Zn$_{2}$SnSe$_{4}$ (P-42m) by DFT-PBEsol => formation energy from the elements -0.50 eV/atom
Pd$_{3}$Te$_{8}$ (R-3), neutral V$_{\mathrm{Pd}}$, 33-atom cell by optPBE-vdW => average DOS within approximately ±0.4 eV of the Fermi level 0.524 states/eV per atom
La$_{6}$GaSn$_{2}$(10-10) surface (P-62m), 21.2 Å film by DFT-HSE06 (remark: doubtful: it includes the strain energy of another functional's geometry) => γ$_{surf}$ 0.87 J/m2
MnPSe4 (C2/m), sheet, 2 layers by DFT (LDA) => magnetization M 0.37 μB per atom
ZnInAlTe4 (I-4), Tl substituting for In, 1 in 8 by r2SCAN+rVV10 (remark: doubtful: it includes the strain energy of another functional's geometry) => ΔE$_{sub}$ 0.87 eV
AgAlSTe (Cc) by DFT-PBEsol (remark: doubtful) => ε$_{∞}$ (isotropic average) 7.767, directionally averaged long-wavelength refractive index 2.787
SrPd$_{3}$P (C2/m), neutral Pd$_{\mathrm{Sr}}$, 30-atom cell by DFT-r2SCAN => average outward breathing displacement of the defect's nearest neighbours -0.081 Å, maximum change in position of a host atom 0.285 Å
Sr$_{3}$Mg$_{2}$ (P4/mbm), K$_{\mathrm{Sr}}$ (14-fold site), 1 in 24 by DFT-HSE06 => ΔE$_{sub}$ 0.49 eV
Rb4PbBr6 (R-3c), In substituting for Pb, 1 in 4 by DFT-HSE06 => ΔE$_{sub}$ 0.90 eV
Pb3Mn3P2TeO14 (P321), Ge substituting for P, 1 in 4 by DFT-r2SCAN (remark: not the ground state) => computed largest energy gap near the Fermi level 0.995 eV, computed E$_{LUMO}$ − E$_{HOMO}$ 0.995 eV
calcium squarate (CaC$_{4}$O$_{4}$) (I4$_{1}$/amd), (110)-oriented surface, 4.9 Å film by PBEsol+D3(BJ) => VBM depth below vacuum 6.55 eV
SnTiNb$_{2}$S$_{8}$ (C2) by rVV10 => average DOS within approximately ±0.4 eV of the Fermi level 0.426 states/eV per atom
Mo4CoGaSe5S3 (Cm) by DFT-HSE06 => magnetization M 0.14 μB per atom
Ta2CN (P3m1), (11-20) surface, 9.7 Å film by DFT (LDA) => average DOS within approximately ±0.2 eV of the Fermi level 0.446 states/eV per atom
Rb2PdCl3I (Amm2) by DFT-r2SCAN (remark: doubtful) => harmonic mean of the directional hole effective masses 2.009 m_e
Ti2TaGe (P4/mmm) by PET-MAD-S 1.6 (machine-learned potential) (remark: without LO-TO splitting) => maximum zone-center phonon frequency (no LO-TO splitting) 269 cm⁻¹
YScAlN$_{3}$ (Cm) by DFT-PBEsol => Debye temperature from elastic wave velocities 690.6 K
Sc$_{3}$ZrPd$_{12}$ (P4/mmm), neutral Zr$_{\mathrm{Pd}}$ (site 2 of 5), 32-atom cell, from the pure elements by r2SCAN+SOC (remark: doubtful: it includes the strain energy of another functional's geometry) => defect formation enthalpy ΔH$_{f}$ 1.86 eV
Cs2US4 (I4/mmm, No. 139), substitutional vanadium on the U site, 1 out of 5 by M05 => total spin moment per cell 1 μB, max. atomic spin moment m$_{s}$ 0.285 μB
BeSnPAs (I2$_{1}$2$_{1}$2$_{1}$), Bi$_{\mathrm{Sn}}$, 1 in 10 by DFT-PBEsol (remark: doubtful: the moment doesn't fit the electron count, so bands are partly filled on this k-mesh) => computed largest energy gap near the Fermi level 0.279 eV, computed E$_{LUMO}$ − E$_{HOMO}$ 0.000 eV
Mg$_{2}$RhNiSb$_{2}$(010) surface (Ibam), 18.6 Å film by DFT-HSE06 => work function φ 4.01 eV
Sc$_{2}$NiGa(110) surface (P4/mmm), 4.5 Å film by DFT-HSE06 (remark: doubtful: it includes the strain energy of another functional's geometry) => γ$_{surf}$ 1.36 J/m2
Cr2MnSrO8 (P-3) by DFT-HSE06 (remark: not the ground state) => computed largest energy gap near the Fermi level 2.343 eV, computed E$_{LUMO}$ − E$_{HOMO}$ 2.343 eV, max. atomic spin moment m$_{s}$ 4.221 μB
In$_{4}$Sn$_{5}$(010) surface (C2/m), 4.8 Å film by DFT-HSE06 => computed energy band gap 0.00 eV
ruthenium monoboride (RuB) (Immm), (010)-oriented surface, 9.8 Å film by DFT-PBEsol => work function φ 5.53 eV
Ti$_{3}$TaW$_{4}$(100) surface (Cmm2), 6.3 Å film by DFT-PBEsol => γ$_{surf}$ 3.15 J/m2
FeCo8 (I4/mmm), (100) surface, 14.8 Å film by DFT-PBEsol => γ$_{surf}$ 2.97 J/m2
Ga$_{2}$Al$_{5}$As$_{7}$ (Imm2) by DFT-r2SCAN => computed largest energy gap near the Fermi level 1.712 eV, computed E$_{LUMO}$ − E$_{HOMO}$ 1.712 eV
In$_{6}$TeS$_{2}$Se$_{3}$ (Cm), isolated sheet, 2 layers by r2SCAN+D3(BJ) (remark: doubtful) => VBM depth below vacuum 5.75 eV
RbMg4Sb3 (P4/mmm) by DFT-r2SCAN => computed largest energy gap near the Fermi level 1.172 eV, computed E$_{LUMO}$ − E$_{HOMO}$ 1.172 eV
HfAu$_{2}$Al (P6$_{3}$/mmc) by MACE-MPA-0 (machine-learned potential) => formation energy from the elements -0.52 eV/atom
SrAgAl$_{6}$ (P4/mmm), Cu$_{\mathrm{Ag}}$, 1 in 4 by DFT-r2SCAN => ΔE$_{sub}$ -0.46 eV